Computed values

Calculations on tetragonal Pt2ZnCu5 (space group #139) with DFT (r2SCAN) yield a density of 12.66 g/cm^3, a mean NN distance of 2.598 Å, a unit-cell parameter a of 5.196 Å, a unit cell dimension c of 7.514 Å and an avg. NN distance at the Zn site (12 neighbors) of 2.617 Å.